Calculated properties

| compound | case | method | remark | mean length of the N-Ru bonds to the surface [Å] | mean length of the C-Ru bonds to the surface [Å] | mean Bader charge of a molecule's largest adsorbed fragment [e] | change in the cell's dipole moment from the uninhibited surface (positive if its positive end points outward) [e Å] |
|---|---|---|---|---|---|---|---|
| Ru(0001) with a (2×2) overlayer of 0.25 ML O in hcp hollow sites | full inhibitor layer of aniline (bound by aniline → C6H6N* + ½ H2), 1.76 nm² slab cell, inhibitor loading 4.0 molecules/nm² | r²SCAN+rVV10 | some protons have moved | 2.13 | 2.50 | -0.33 | 1.84 |